DFT results

| formula | space group | system | theory | result |
|---|---|---|---|---|
| TiSi2O6 | C2, #5 | -2.4% strain applied along the [010] axis | rigid-ion Morse (force field) | elastic strain energy 1.567 meV/atom; tension-positive uniaxial stress -1.456 GPa |
| In2Ga2Se3Te | Cm, #8 | under biaxial strain of +3% in the (100) plane, other dimensions fixed | LDA | elastic strain energy 15.09 meV/atom; mean in-plane stress (negative in compression) 2.786 GPa |
| FeSi-type RuSi | P213 | -3% uniaxial strain along [111] | PBEsol | elastic strain energy 13.96 meV/atom; tension-positive uniaxial stress -11.36 GPa |
| magnesium zinc aluminum oxide MgZnAl4O8 | F-43m, #216 | +0.75% biaxial strain parallel to (001) | rigid-ion Morse (force field) | elastic strain energy 0.691 meV/atom; mean in-plane stress (negative in compression) 1.566 GPa |